## Ca2BiO4 (calcium bismuth oxide) (No. 227), (311) face, O (out of 4 O) termination above half a plane of Ca, 3 O (out of 4 O) and Bi, from the bulk band edges
HSE results
electron affinity χ: 3.82 eV

## (110)-oriented alpha-Be3N2 surface, Be2N termination above Be2N2, from the bulk band edges
HSE results
electron affinity χ: 1.30 eV

## (010)-oriented Ba3CF7O3Sc surface (No. 63), Sc termination above 4 F and 2 Ba, from the bulk band edges
r²SCAN results
electron affinity χ: 0.40 eV

## (100)-oriented Cd3S2Te surface (No. 43), Cd termination above CdTeS2, from the bulk band edges
r2SCAN+rVV10 results
electron affinity χ: 4.70 eV

## (001)-oriented Ca5SSe4 surface (No. 71), half a plane of CaSe termination above CaS, from the bulk band edges
r2SCAN+rVV10 results
electron affinity χ: 2.57 eV

## (10-11)-oriented B4BiCr3O12 surface (No. 155), O termination above O and Cr, from the bulk band edges
r2SCAN+U results
electron affinity χ: 3.46 eV

## Rb2RuO4 (rubidium ruthenium oxide) (No. 62), (101) face, 2 O termination above Rb, from the bulk band edges
r²SCAN results
electron affinity χ: 2.66 eV

## AgCuAl2Te4 (I-4), (102) surface, ending in Te over AgCuAl2Te3, from the bulk band edges
HSE results
electron affinity χ: 3.38 eV

## Sr-Ca-Au-Bi compound SrCaAuBi (No. 216), (110) face, SrCaAuBi termination above SrCaAuBi, from the bulk band edges
r2SCAN+rVV10 results
electron affinity χ: 2.81 eV

## ZnCr2O4 (Fd-3m), (311) surface, ending in half a plane of Cr over 3 O, from the bulk band edges
HSE results
electron affinity χ: 2.18 eV

## CaMn2P2 (calcium manganese phosphide) (No. 164), (10-10) face, MnP termination above Ca, from the bulk band edges
HSE results
electron affinity χ: 3.77 eV

## Sr4ZrTi3O12 (P4/mmm), (100) surface, ending in ZrTi3O8 over Sr4O4, from the bulk band edges
r²SCAN results
electron affinity χ: 4.24 eV

## (11-20)-oriented CdGaSSb surface (No. 160), CdGaSSb termination above CdGaSSb, from the bulk band edges
HSE results
electron affinity χ: 4.12 eV

## Bi2W2O9 (Pbcn), (010) surface, ending in 2 O over 4 O, from the bulk band edges
r²SCAN results
electron affinity χ: 4.71 eV

## SrCaMo2O8 (I-4m2), (100) surface, ending in 2 O over SrCaMo2O4, from the bulk band edges
HSE results
electron affinity χ: 3.47 eV

## CuBe2GaSe4 (copper beryllium gallium selenide) (No. 121), (110) face, Be2Se2 termination above CuGaSe2, from the bulk band edges
HSE results
electron affinity χ: 3.29 eV

## Ba3Al2As4 (barium aluminum arsenide) (No. 62), (001) face, Ba termination above As, from the bulk band edges
HSE results
electron affinity χ: 1.39 eV

## Sr2Ga2S5 (strontium gallium sulfide) (No. 61), (010) face, S termination above S and 2 Sr, from the bulk band edges
r²SCAN results
electron affinity χ: 2.09 eV

## (011)-oriented BrRe3S4 surface (No. 14), Br termination above S, from the bulk band edges
HSE results
electron affinity χ: 4.54 eV

## LaCoSeO6 (P312), (11-20) surface, ending in O over O and O, from the bulk band edges
r2SCAN+U results
electron affinity χ: 3.70 eV

## orthorhombic Y2TiO5 (Pnma), (001) surface, ending in O over Y, from the bulk band edges
HSE results
electron affinity χ: 1.64 eV

## Ir-Ga compound IrGa3 (No. 136), (001) face, Ga termination above half a plane of Ga and IrGa, from the bulk band edges
r²SCAN results
electron affinity χ: 4.09 eV

## (110)-oriented LaP6Si2 surface (No. 36), 2 P termination above SiP2, from the bulk band edges
r²SCAN results
electron affinity χ: 4.07 eV

## YSc3O6 (Ia-3), (201) surface, ending in O (out of 4 O) over Sc, ScO, O, 3 O (out of 4 O) and Y2Sc2, from the bulk band edges
r²SCAN results
electron affinity χ: 2.22 eV